Calculated properties

Compound, System, Theory, Remark, ¹¹⁵In quadrupolar coupling constant C_Q [MHz], Asymmetry η_Q of the quadrupole coupling tensor
amorphous InGaZnO4 with a low mass density of 5.53 g cm⁻³, "In atom (bonded to 5 O; to 6 O without the defect; 2.43 Å from the defect) at an O vacancy holding two H (charge 0; as two H on metals; the missing O was bonded to 3 In and 1 Ga; nearest metals Ga at 1.9 Å, In at 2.3 Å, In at 2.4 Å, In at 2.8 Å and In at 3.6 Å)", r²SCAN, "such values missed their lab check, which had only other elements; a learned potential made the glass; includes a lasting rearrangement of the glass", -263, 0.48